Calculated properties

(101)-oriented alpha-cristobalite SiO₂ with 4.9 Q3 Si-OH surface sites per nm², band of the C-C stretch of CH3 bonded to C (the lower in wavenumber of 2 such; 3 modes per cell) at the reacting site after the step O-H* + Hf(OiPr)4 → O-Hf(OiPr)3* + iPrOH, computational cell 1.6 nm² in area / PBEsol (remark: another conformer than in r2SCAN+rVV10; the product may have lower forms) / average length of the stretching bonds 1.518 Å